{"compound": "PtNb₂S₄Se₂", "space_group": "C2/m", "method": "HSE06+D3(BJ)", "remark": "doubtful: it includes the strain energy of another functional's geometry", "E_form [eV per atom]": -0.97}
{"compound": "FeAg₁₂In₃", "space_group": "P4/mmm", "method": "MACE-MPA-0 (machine-learned potential)", "wavenumber of the lowest-lying optical phonon at the Brillouin zone centre (negative if imaginary) [1/cm]": 34.66}
{"compound": "FeNi₅", "space_group": "P4/mmm", "system": "ε_biax = +3% in the (001) plane", "method": "PBEsol+DMFT", "computed band gap [eV]": 0.00}
{"compound": "Ag₁₂Sn₃Au", "space_group": "Fmm2", "method": "HSE06 hybrid DFT", "remark": "doubtful: the average over energy may be far from the value at the Fermi level itself, and can even change the other way", "density of states within about 0.4 eV of the Fermi energy [states/eV per atom]": 0.253}
{"compound": "In₂Al₆P₅As₃", "space_group": "P3m1", "method": "PET-OMAD-S (machine-learned potential)", "wavenumber of the lowest-lying optical phonon at the Brillouin zone centre (negative if imaginary) [1/cm]": 29.83}
{"compound": "NiCl3", "space_group": "R-3", "method": "rev-vdW-DF2+SOC", "net magnetic moment μ [μB/atom]": 0.25}
{"compound": "weberite-type Gd₃NbO₇", "space_group": "C222₁", "system": "shear strain of +4.5% between the [010] and [100] directions", "method": "GGA-PBEsol", "largest on-site spin moment [μ_B]": 6.779, "strain energy [meV per atom]": 5.814, "shearing stress [GPa]": 3.034}
{"compound": "Zr4Ti2BSb2", "space_group": "Amm2", "method": "r2SCAN meta-GGA", "lattice constant a [angstrom]": 3.759, "b-axis lattice constant [angstrom]": 12.68, "c lattice constant [angstrom]": 7.308, "ρ [g cm⁻³]": 6.819, "nearest-neighbor distance averaged over all atoms [angstrom]": 2.683, "minimum first-shell coordination distance d_min of Zr [angstrom]": 2.558}
{"compound": "ordered Al₀.₈Ga₀.₂As", "space_group": "I4̄", "method": "PET-OMat-S (machine-learned potential)", "E_form [eV per atom]": -0.45}
{"compound": "SbGaO₂Se", "space_group": "P4mm", "system": "ε_biax = +0.75% in the (001) plane", "method": "GGA-PBEsol", "median optical transition energy E_med [eV]": 4.199, "strain energy [meV per atom]": 1.261, "mean in-plane normal stress in the tension-positive convention [GPa]": 1.738}
{"compound": "Sc₂AsTe", "space_group": "R3̄m", "system": "+3% [112̄0] uniaxial strain", "method": "BEEF-vdW", "density of states within about 0.2 eV of the Fermi energy [states/eV per atom]": 0.540, "⟨vF⟩ [10⁵ m/s]": 4.023, "strain energy [meV per atom]": 6.298, "tension-positive uniaxial stress [GPa]": 2.845}
{"compound": "CuCdAlSe3", "space_group": "Cm", "system": "on the lattice of CuCdAlS3", "method": "evGW0@r2SCAN", "computed band gap [eV]": 1.76}
{"compound": "WCo₄NiSi₉", "space_group": "R3m", "system": "-2.4% [11̄00] uniaxial strain", "method": "GGA-PBEsol", "density of states within about 0.4 eV of the Fermi energy [states/eV per atom]": 0.340, "strain energy [meV per atom]": 5.644, "tension-positive uniaxial stress [GPa]": -5.693}
{"compound": "FeAg₂", "space_group": "Pnma", "method": "EAM (force field)", "V/N [A^3/atom]": 15.6}
{"compound": "Ga4B4As6BiSb", "space_group": "Pm", "method": "GGA-PBEsol", "V/N [A^3/atom]": 19.5}
{"compound": "SBN50 (BaSrNb₄O₁₂)", "space_group": "P2/m", "system": "ε_biax = -1.2% in the (100) plane", "method": "r2SCAN meta-GGA", "largest Nb–ligand distance in the first coordination shell [angstrom]": 2.247, "out-of-plane strain ε⊥ for the (100) orientation [%]": 1.459}
{"compound": "Ti2WPt3", "space_group": "P3m1", "system": "at 9 GPa", "method": "GGA-PBEsol", "V/N [A^3/atom]": 14.7}
{"compound": "TaWCo3Ni3", "space_group": "Amm2", "method": "PET-OMat-S (machine-learned potential)", "V/N [A^3/atom]": 11.9}
{"compound": "Ba₂MgS₂Br₂", "space_group": "I4/mmm", "system": "+3.6% equibiaxial strain in (001), other strain components zero", "method": "HSE06 hybrid DFT", "computed lowest direct band-gap energy E_dir [eV]": 3.862, "strain energy [meV per atom]": 20.77, "mean in-plane normal stress in the tension-positive convention [GPa]": 2.956}
{"compound": "Sr₂IrPtO₆", "space_group": "P3̄m1", "method": "MACE-MPA-0 (machine-learned potential)", "remark": "without LO-TO splitting", "highest phonon wavenumber at q = 0 (without LO–TO splitting) [1/cm]": 576}
{"compound": "ordered Hf₀.₅Zr₀.₅N", "space_group": "C2/m", "method": "GGA-PBEsol", "E_form [eV per atom]": -1.98}
{"compound": "NaCdF₃", "space_group": "R3c", "system": "lattice fixed to that of NaHgF₃", "method": "HSE06 hybrid DFT", "computed lowest direct band-gap energy E_dir [eV]": 5.429}
{"compound": "Mg₂GdAg", "space_group": "I4/mmm", "method": "PBEsol+U", "V/N [A^3/atom]": 21.4}
{"compound": "Si₆CSn₄Ge", "space_group": "P1", "system": "P = 4 GPa", "method": "GGA-PBEsol", "V/N [A^3/atom]": 21.2}
{"compound": "MgZnIn₄Se₈", "space_group": "R3m", "method": "HSE06 hybrid DFT", "E_form [eV per atom]": -0.73}
{"compound": "RhCo₂Ni", "space_group": "Pmm2", "system": "ε_biax = +0.75% in the (001) plane", "method": "r2SCAN meta-GGA", "computed band gap [eV]": 0.00}
{"compound": "TiFe2Al", "space_group": "P4/mmm", "method": "LDA+SOC", "net magnetic moment μ [μB/atom]": 0.08, "experimental value": "TiFe2Al (phase not stated): saturation moment per atom 0.0275 μB (4.2 K)"}
{"compound": "hexagonal lanthanum oxysulfide", "system": "-2% [11̄00] uniaxial strain", "method": "GGA-PBEsol", "strain energy [meV per atom]": 3.062, "tension-positive uniaxial stress [GPa]": -2.467}
{"compound": "indium suboxide (In₂O)", "space_group": "Imma", "method": "r2SCAN meta-GGA", "ρ [g cm⁻³]": 7.039, "nearest-neighbor distance averaged over all atoms [angstrom]": 2.482, "lattice constant a [angstrom]": 6.353, "b-axis lattice constant [angstrom]": 10.89, "c lattice constant [angstrom]": 3.349, "average In-site bond length (2 nearest neighbors) [angstrom]": 2.575, "experimental value": "In2O (phase not stated): density 6.99 g/cm³"}
{"compound": "Li₂HgSiS₂Se₂", "space_group": "Fmm2", "method": "TASK", "electron effective mass m* [m0]": 0.27}
{"compound": "Ge₈Cd₂SeS₅Te₄", "space_group": "Cm", "method": "MACE-MPA-0 (machine-learned potential)", "E_form [eV per atom]": -0.21}
{"compound": "Cu₃AsSe₄", "space_group": "P4̄3m", "system": "-2% [001] uniaxial strain", "method": "r2SCAN meta-GGA", "computed band gap [eV]": 0.00, "experimental value": "unstrained Cu3AsSe4 (I-42m): band gap 0.88 eV (298 K)"}